Computed values

CaMgSi$_{2}$O$_{6}$ (amorphous), reaction Mg-O + HF → Mg-F + H-O of one molecule with one Mg-O bond, averaged over 3 representative bonds
functional: r2SCAN+rVV10
remark: this method missed its lab check on reaction energies; a learned potential made the glass; the search is unsure in glasses with a metal; many such bonds gave no path; at some sites the attacked bond doesn't fully break
reaction energy (from the free gas and the empty glass, negative if favourable): -0.59 eV

wurtzite ZnO, gold incorporated on the zinc sublattice, net spin moment: 1 μB for charge 0, 0 μB for charge -1
functional: DFT-HSE06
remark: such energies were too low in their lab check
vertical emission energy if radiative (electron capture at charge 0): 0.09 eV
vertical photoionization energy (electron release from charge -1): 1.76 eV
vertical emission energy if radiative (hole capture at charge -1): 0.79 eV
vertical photoionization energy (hole release from charge 0): 2.45 eV

(2×2) fcc-hollow O adlayer (0.25 ML) on Ir(111) with a further 3.9 F per nm² adsorbed, reaction 1/2 F2(g) → F(surface), in-plane supercell area: 1.02 nm2
functional: rev-vdW-DF2//r2SCAN+rVV10
remark: r2SCAN+rVV10 missed its lab check
mean reaction energy (from zero up to this coverage): -2.50 eV

wurtzite CdS (P63mc) with Br on 2.78% of the S sites (5.5×10²⁰ cm⁻³), periodic array of neutral dopants, at the undoped r2SCAN+rVV10 lattice, no spin-orbit coupling
functional: DFT-r2SCAN
remark: the same calculation in HSE06 missed its lab check
Fermi level above the valence band edge: 2.577 eV
rise of the absorption edge: 1.062 eV
optical effective mass of the electrons: 0.377 m_e
unscreened plasma energy: 1.42 eV